Calculated properties

Compound & Space group & Case & Method & Result & observed \\
\hline
tetragonal ZnRbAs & P4/nmm & - & r²SCAN+rVV10 & density 4.91 g/cc; cohesive energy Ec 2.39 eV/atom & - \\
orthorhombic Mg3AsN & Cmcm & - & r²SCAN+rVV10 & density 3.48 g/cc; formation energy with respect to competing phases 197 meV/atom; cohesive energy Ec 3.38 eV/atom; electronic DOS g(EF) 0.19 per eV per atom & - \\
hexagonal InTi2B2 & P-6m2 & - & DFT (PBEsol) & room-temperature resistivity 14 micro-ohm cm & - \\
trigonal CdI2O6 & P3 & - & r2SCAN meta-GGA & shear modulus G 16.5 GPa; Young's modulus E 41.5 GPa & - \\
orthorhombic PbSbO2I & Cmcm & - & r²SCAN+rVV10 & density 7.49 g/cc; formation energy with respect to competing phases -43 meV/atom; cohesive energy Ec 3.87 eV/atom & - \\
double perovskite AgRb2SbCl6 & - & - & HSE06 hybrid DFT & calculated minimum vertical gap between the valence and conduction bands 3.28 eV; density 3.32 g/cc; formation energy with respect to competing phases 11 meV/atom & - \\
rhombohedral Ti6C & R-3m & - & phonons alone in PBEsol, at 300 K & electron mean free path at 300 K 2.5 nm & - \\
rhombohedral NbTeI & R3m & - & r²SCAN+rVV10 & calculated Kane energy EP of the lowest direct interband transition 2.04 eV & - \\
Ba2SmTaO6 & R-3 & - & r²SCAN, harmonic & r2SCAN wavenumber of the lowest Γ-point optical phonon (negative when imaginary) 21 cm^-1; highest zone-centre mode frequency from r²SCAN, neglecting LO–TO splitting 807 cm^-1; DFT (r2SCAN) frequency of the lowest-lying period-doubling lattice mode (imaginary taken as negative) 58 cm^-1; frequency of the most unstable phonon mode from r2SCAN (negative, or 0 if all modes are stable) 0 cm^-1; highest lattice vibrational frequency from the r2SCAN meta-GGA 807 cm^-1; mean phonon wavenumber at the r²SCAN level 270 cm^-1 & - \\
2H-GaS & - & - & full matrix elements in PBEsol, on HSE06's bands & electron mobility calculated with full electron–phonon matrix elements 96 cm² V⁻¹ s⁻¹ & - \\
trigonal Cu3CsS2 & P-3m1 & - & r²SCAN+rVV10 & maximum Brillouin figure of merit n⁷p²/(ρv) 2612.2 10⁻⁹ m² s/kg; dn_avg/dP 62.31 10⁻³ per GPa; largest stress-optical coefficient 60.5 per TPa; maximum acousto-optic figure of merit M2 for longitudinal waves 198.77 10⁻¹⁵ s³/kg & - \\
rhombohedral LiCsTeO3 & R3m & - & BEEF-vdW & net magnetic moment μ 0.0 μ_B/atom & - \\
SbSeBr & P3m1 & - & r²SCAN+rVV10 & density 5.21 g/cc; formation energy with respect to competing phases 44 meV/atom; cohesive energy Ec 2.78 eV/atom & SbSeBr (Pnma): density = 5.57 g/cm³ (298 K, X-ray) \\
calciotantite (Ta4CaO11) & - & - & r2SCAN meta-GGA & compression modulus 189 GPa & - \\
orthorhombic CdLi2GeS4 & Pmn21 & temperature: 300 & Boltzmann equation in PET-MAD, on a structure that the potential relaxed and DFT didn't & proportion of lattice thermal conductivity due to interband phonon tunnelling at 300 K (Boltzmann transport, machine-learned interatomic potential) 2 %; 4ph share of the total scattering rate of heat-carrying phonons at 300 K (phonon BTE with an ML potential) 10 %; cutoff MFP giving half of the total lattice thermal conductivity at 300 K by the BTE with a machine-learned force field 106.7 nm & - \\
rhombohedral Al2MgO4 & R32 & - & r2SCAN meta-GGA & net magnetic moment μ 0.0 μ_B/atom & - \\
cubic ReSi7 & P-43m & - & r2SCAN meta-GGA & highest Γ-point phonon frequency without LO–TO splitting 467 cm^-1; wavenumber of the softest optical phonon 97 cm^-1; phonon ω_rms 327 cm^-1 & - \\
trigonal CdBrCl & P3m1 & - & the Bethe-Salpeter equation (on r²SCAN's bands) & lowest singlet exciton binding energy from the Bethe–Salpeter equation 0.424 eV; energy offset ΔE of the lowest optically bright exciton from the lowest singlet state 0.000 meV; first bright exciton's total oscillator strength 1.26 per nm³; energy of the lowest singlet exciton relative to the lowest triplet 86.3 meV & - \\
tetragonal HgK2SiS4 & I-4 & gap: HSE06, wavelength: 1064, thickness: 500 & an independent-particle absorption spectrum (PBE, shifted to HSE06's gap) & Abbe number (νd) 10.2 & - \\
orthorhombic MnMoW2B4 & Pmm2 & - & r2SCAN meta-GGA & volume 10 Å^3/atom & - \\
monoclinic NaPOS2 & P21 & - & r²SCAN+rVV10 & net magnetic moment μ 0.0 μ_B/atom & - \\
rhombohedral Bi2Au3K2Cs & R-3m & - & r²SCAN+rVV10, averaged at 300 K & mean hole effective mass mh* 0.35 mₑ & - \\
LiSr2CuAs2 & Pmmn & - & r²SCAN+rVV10 & effective mass of electrons 0.39 mₑ & - \\
triclinic Cd3Li2B2S7 & P1 & - & r2SCAN meta-GGA & calculated electronic band gap 2.9 eV & - \\
orthorhombic Li2NaH3 & Immm & - & r²SCANh & calculated minimum vertical gap between the valence and conduction bands 4.55 eV; density 1.08 g/cc & - \\
wurtzite LaN & P63mc & - & r2SCAN meta-GGA & net magnetic moment μ 0.0 μ_B/atom & - \\
trigonal Ti3O & P-31c & - & r²SCAN+rVV10 & net magnetic moment μ 0.0 μ_B/atom & - \\
RbNi2Se3 & R-3m & - & r²SCAN+rVV10 & net magnetic moment μ 0.0 μ_B/atom & - \\
tetragonal AlTi2ScC & P4/mbm & - & r²SCAN+rVV10 & formation energy with respect to competing phases 34 meV/atom; electronic DOS g(EF) 0.66 per eV per atom & - \\
cubic AgCs & Pm-3m & - & r2SCAN meta-GGA & density 4.58 g/cc; cohesive energy Ec 1.67 eV/atom; electronic DOS g(EF) 0.03 per eV per atom & - \\
tetragonal Na3SbS4 & P-421c & - & r2SCAN meta-GGA & E_form -0.9 eV/atom & - \\
tetragonal Tl2BaSb & P4/mmm & wavelength: 633, thickness: 10 & PBEsol, for the best-conducting or the mean polarisation & energy of the first plasmon for the polarisation of highest conductivity or averaged over polarisations 10.35 eV & - \\